DFT results

ωB97X-D3(BJ) run on gaseous WH2Cl3⁺, singlet, cation of: trichlorodihydridotungsten finished: maximum Cl–W–H valence angle = 127 degrees, θ(H–W–H) = 59 degrees